Computed values

formula & space group & case & method & remark & result \\
\hline
CH3C(C)CH on the (111) surface of iridium & - & - & RPBE//rev-vdW-DF2 & the same calculation in rev-vdW-DF2 missed its lab check & formation energy w.r.t. CH4(g) + H2(g) 4.61 eV \\
Li5Ni3N3 & P-62m & r2SCAN structure & HSE06 + Boltzmann transport with a constant mean free path & not checked against measurements & transverse orbital magnetoresistance Δρ/ρ at Bλ = 100 T nm (averaged over three axes) 1.7 %; transverse orbital magnetoresistance Δρ/ρ at Bλ = 1000 T nm (averaged over three axes) 72 %; longitudinal orbital magnetoresistance Δρ/ρ at Bℓ = 100 T nm, averaged over three axes 1.2 %; longitudinal orbital magnetoresistance Δρ/ρ at Bℓ = 1000 T nm, averaged over three axes 37 % \\
chlorinated (-111)-oriented slab of monoclinic HfO2 with 9.2 × 10¹⁴ chlorine atoms per cm² & - & reaction Hf(SCH3)2* + 2 Cl* → Hf vacancy + HfCl2(SCH3)2(g) at a top Hf atom (originally bonded to 4 O and 3 Cl), 1.31 nm² cell & HSE06-D3(BJ)//r2SCAN+rVV10 & not checked against measurements; includes the strain of a crowded layer; may include a rearrangement of the surface & desorption energy (E_des) of the etch product 2.97 eV \\
iron adatom on free-standing single-layer phosphorene & - & - & r2SCAN+rVV10+SOC & the same atoms are lower as another defect; such values missed their lab check & (0/+) donor level above the valence band 0.08 eV; (0/+) donor level below the conduction band 0.95 eV; charge-state transition energy E(+1/0) on the absolute vacuum scale -5.11 eV \\
In-Ga-Zn oxide (amorphous, 2:1:2 metal atomic ratio) & - & O atom (neighbours In at 2.03 Å (which has 4 O), In at 2.12 Å (5 O), In at 2.25 Å (5 O), In at 2.30 Å (6 O); 1.85 Å from the defect) at an O vacancy (charge +2; the missing O was bonded to 2 In and 1 Zn; nearest metals In at 2.3 Å, In at 2.4 Å, Zn at 2.8 Å, In at 2.8 Å and In at 3.1 Å) & r2SCAN with a full core hole & such values missed their lab check; a learned potential made the glass & shift in the O K-edge absorption threshold with respect to the same atom without the defect 0.18 eV; shift in the center of gravity of the O K-edge absorption relative to the same atom without the defect 0.06 eV \\
Si–Si cleavage step involving two HF molecules in aqueous silicon etching (cluster model Si(SiH3)(OH)2-SiH3) & - & 3 further explicit waters, etchant at 1 mol/L, its parts already together, associative path & DLPNO-CCSD(T)/CBS//B3LYP-D4 plus ωB97M-V/SMD solvation & this method missed its lab check; the change with temperature is unreliable & base-10 logarithm of the per-bond Eyring rate in s⁻¹ at 80 °C and a pre-associated etchant concentration of 1 mol L⁻¹ -1.6 \\
p(2×2) asymmetric-dimer structure of clean Si(100) & - & reaction SiH3Cl → SiH3* + Cl*, 1.18 nm² cell, gas at 10 Pa & transition-state theory on HSE06-D3(BJ)//r2SCAN+rVV10 & r2SCAN+rVV10 missed its lab check on sticking probabilities; a lower path may exist; with estimated vibrations & Arrhenius Ea of the reaction from the adsorbed state at 250 °C 0.16 eV; log10 of the first-order rate constant for reaction of the adsorbed species, in s⁻¹, at 250 °C 10.2; log10(k_rev/s⁻¹) at 250 °C -7.2; log10 of the reactive uptake coefficient at 250 °C -0.4 \\
Zr & P63/mmc & slip by 1/3[1-100] on the (0001) plane, under 2% compressive biaxial strain in the plane & DFT-r2SCAN & - & slip vector magnitude 1.836 angstrom \\
surface Al vacancy on Al-terminated Al2Sc(111) (C15 structure) & - & ideal cut, lowest-energy termination & RPBE + transition-state theory with r2SCAN vibrations & the same calculation in r2SCAN missed its lab check on pure metals' adatoms & log10 of the single-defect diffusivity in cm² s⁻¹ at 300 °C -6.3; log₁₀ δD (surface mass transport, cm³/s, 100 °C, stoichiometric) -27.8; log₁₀ δD (surface mass transport, cm³/s, 300 °C, stoichiometric) -21.2; log₁₀ δD (surface mass transport, cm³/s, 400 °C, stoichiometric) -19.3 \\
HF* dissociation to F* and H* on Ru/Si-terminated RuSi(110) (CsCl structure) & - & - & optB88-vdW//rev-vdW-DF2 & not checked against measurements & reaction energy E_rxn, non-interacting separate adsorbates -0.99 eV \\
InGaZnO4 (amorphous, quench rate = 270 K/ps) & - & O atom (bonded to 1 In and 2 Ga at 1.82 to 2.04 Å), defect-free, quenched sample 8 & DFT-r2SCAN & such values missed their lab check; a learned potential made the glass & ¹⁷O NMR quadrupolar coupling parameter C_Q 4.81 MHz; EFG asymmetry parameter η 0.47 \\
isolated neutral Xe–Pt atom pair & - & lowest electronic state found, relative to the separate atoms & scalar-relativistic MP2 & not checked against measurements; lacks spin-orbit coupling, which matters here & interaction energy at a separation of 1.2 Å 140.2 eV; interaction energy at a separation of 1.3 Å 89.32 eV; interaction energy at a separation of 1.4 Å 56.83 eV; interaction energy at a separation of 1.5 Å 35.88 eV; interaction energy at a separation of 1.6 Å 22.25 eV; interaction energy at a separation of 1.8 Å 7.606 eV \\
gaseous Hf(NEtMe)2 & - & name: bis(ethylmethylamido)hafnium & binary-encounter-Bethe (BEB) theory on Hartree-Fock orbitals with an ωB97M-V threshold & not checked against measurements; Hartree-Fock's electronic state may differ from DFT's & 50 eV total electron ionisation (EI) cross-section 25.1 Å²; 70 eV total electron ionisation (EI) cross-section 26.2 Å²; 100 eV total electron ionisation (EI) cross-section 25.2 Å²; 200 eV total electron ionisation (EI) cross-section 19.8 Å²; 500 eV total electron ionisation (EI) cross-section 11.5 Å²; 1000 eV total electron ionisation (EI) cross-section 6.96 Å² \\
gas-phase dissociation V(NEtMe)4⁺ → V(NEtMe)3 + NEtMe⁺ (rearranged) & - & - & ωB97M-V//ωB97X-D3(BJ) & not checked against measurements & 0 K dissociation energy 2.03 eV \\
NiSi2 & Fm-3m & randomly located nickel vacancy defects (V_Ni), 2.9 per 100 lattice sites, or 9% of the Ni sites & r2SCAN on PBEsol geometries & - & electronic density of states at the Fermi energy, N(EF) 0.29 states/(eV atom) \\
MoI* → Mo* + I* on Mo(111) & - & - & rev-vdW-DF2 & this method missed its lab check & energy barrier for the surface reaction from the adsorbed initial state 0.23 eV \\
alpha-Al2O3 & - & C at an interstitial site, charge +4, no free-carrier scattering, 1e20 defects/cm³, averaged over directions & PBEsol (partly with r2SCAN force constants) + T-matrix and Boltzmann transport & the same calculation in r2SCAN missed its lab check on dopants that give free carriers; the defect's scattering is probably a little low & κL (300 K, boundary MFP 20 nm) 9.51 W/m-K; κL (300 K, boundary MFP 100 nm) 15.1 W/m-K; κL (300 K, boundary MFP 1000 nm) 22.7 W/m-K \\
the gas-phase reaction Y(iPr-fmd)3 + HF → YF(iPr-fmd)2 + HiPr-fmd & - & iPr-fmd: N,N'-diisopropylformamidinato & r2SCAN-D4//PBE0-D3(BJ) & not checked against measurements & heat of reaction at 298 K (ΔH, negative if exothermic) -30.9 kJ mol⁻¹ \\
amorphous TiO2 with 4.1 OH per nm² & - & reaction O-H* + MoCl5 → O-MoCl4* + HCl at a full inhibitor layer of butanethiol (bound by BuSH + OH* → C4H9S* + H2O; 2.7 per nm²), 1.46 nm² cell, gas at 10 Pa & transition-state theory on r2SCAN+rVV10 & not checked against measurements; a lower path may exist; an unconfirmed saddle; one patch of a glass that a learned potential made; with estimated vibrations & log₁₀ of the Arrhenius prefactor for the surface reaction starting from the adsorbed state, in s⁻¹, at 400 °C 13.2; log10 of the first-order rate constant for reaction of the adsorbed species, in s⁻¹, at 400 °C 0.9 \\
In3AlAs4 & P-43m & Fe replacing Al, an ordered alloy & r2SCAN+rVV10 with HSE06 band edges & this method missed its lab check & most positive stable charge state 0.00 e; minimum stable charge state -1 e \\
La-substituted wurtzite AlN (16.7% cation-site substitution) & - & stress-free, one quasi-random Al40La8N48 cell, uniform polarization reversal through the layered hexagonal structure & DFT-PBEsol & the same calculation in r2SCAN+rVV10 missed its lab check; real films switch at far lower fields & Ec,int from the path's maximum slope, forward direction 34.6 MV/cm; ideal coercive field from the steepest point of the switching energy profile, backward 31.4 MV/cm \\
monoclinic ZrO2 & P21/c & Si on Zr's site next to interstitial O, charge 0, at a 3-fold site of O, C1 symmetry, local vibrational mode: the 2nd highest of 2, mainly a stretch of O-Si & RPBE at r2SCAN's lattice & its lab check passed, but had no case like this; the structure may be metastable in r2SCAN & harmonic wavenumber 871 cm-1 \\
N_ads on the S surface of free-standing monolayer 2H-MoSSe (Janus) & - & - & dielectric-dependent range-separated hybrid r2SCAN & the same atoms are lower as another defect; such values missed their lab check & (0/+) donor level above the valence band 0.95 eV; (0/+) donor level below the conduction band 1.64 eV; charge-state transition energy E(+1/0) on the absolute vacuum scale -5.38 eV; (−/0) acceptor level above the valence band 1.75 eV; (−/0) acceptor level below the conduction band 0.84 eV; charge-state transition energy E(0/-1) on the absolute vacuum scale -4.58 eV \\
gaseous RuCp(allyl) & - & name: (allyl)(cyclopentadienyl)ruthenium & ωB97X-D3(BJ) & - & zero-point energy 4.242 eV \\
gas-phase dissociative ionization e⁻ + Ru(Me-amd) → Ru + Me-amd⁺ (rearranged) + 2 e⁻ & - & Me-amd: N,N'-dimethylacetamidinato & B2GP-PLYP-D3(BJ)//ωB97X-D3(BJ) & not checked against measurements; a ground state's spin is unsure; an atom's spin-orbit lowering may be too small & thermodynamic threshold energy at 0 K 11.06 eV \\
amorphous In-Ga-Zn oxide (In:Ga:Zn = 1:1:4) & - & Zn atom (bonded to 4 O; 3.97 Å from the defect) at an O vacancy (charge 0; the missing O was bonded to 1 In, 1 Ga and 2 Zn; nearest metals Ga at 1.6 Å, Zn at 1.7 Å, In at 2.4 Å, Zn at 2.6 Å and Zn at 3.3 Å) & DFT-r2SCAN & not checked against measurements; a learned potential made the glass; with the core hole its sign may differ & initial-state Zn 1s core-level shift (CLS) from the mean Zn binding energy in the defect-free film -0.15 eV; defect-induced initial-state shift in the Zn 1s binding energy of the same atom 0.09 eV \\
SiO2 glass & - & one H2O molecule, at one cell's lowest site, centred 2.69 Å from the nearest atom of the undisturbed glass, closest contact H to O 2.06 Å & r2SCAN on r2SCAN+rVV10 geometries & not checked against measurements; a learned potential made the glass & E_sol (vs. free gas, < 0 if bound) -0.30 eV \\
amorphous In-Ga-Zn oxide (In:Ga:Zn = 4:1:1) & - & Ga atom (with a share of the trapped electrons; neighbours O at 1.94, 1.97, 2.01 and 2.02 Å; nearest metal In at 2.77 Å; 4.69 Å from the defect) at interstitial H (charge -1; as a hydroxyl; nearest metals In at 2.6 Å, In at 2.6 Å, Zn at 2.7 Å, In at 2.8 Å and In at 2.8 Å) & DFT-r2SCAN & such values missed their lab check; a learned potential made the glass; metals trap two of the electrons, and in HSE06 such forms are almost never as stable as charge +1 & gallium-71 quadrupolar coupling C_Q 16.9 MHz; EFG asymmetry parameter η 0.29 \\
the reaction C2H2* → 2 CH* on Rh(111) & - & - & rev-vdW-DF2 & - & C···C distance in the TS, breaking bond 2.31 angstrom; rigid-slab imaginary frequency at the first-order saddle point, given as a positive number 226 cm-1; total net Bader charge of the adsorbed species in the TS geometry -0.46 e; zero-point energy contribution to the forward activation barrier -0.06 eV \\
aq. reaction producing Si(OH)(SiH3)(OSiH3)2 + SiH4 from H2O + Si(SiH3)2(OSiH3)2 & - & undissociated molecules at 1 mol/L in pure water, no explicit solvent & ωB97M-V/C-PCM//B3LYP-D4 & checked against only a few measurements & change in Gibbs energy on reaction at 25 °C -132.5 kJ mol⁻¹ \\
the reaction [RuCl2(CO)3]2(g) + 5/2 Si2H6(g) → Ru2Si3(s) + 2 SiCl2(g) + 6 CO(g) + 15/2 H2(g) & - & - & ωB97M(2) with measured sublimation enthalpies and rev-vdW-DF2's formation energy of the solid & the same calculation in ωB97M-V missed its lab check & reaction enthalpy ΔH at T = 298 K 0.89 eV \\
zincblende InP & - & As replacing P, neutral, 1e20 defects/cm³ & r2SCAN + T-matrix and Boltzmann transport & this method missed its lab check & κL (300 K, boundary MFP 20 nm) 4.65 W/m-K; κL (300 K, boundary MFP 100 nm) 11.8 W/m-K; κL (300 K, boundary MFP 1000 nm) 26.5 W/m-K \\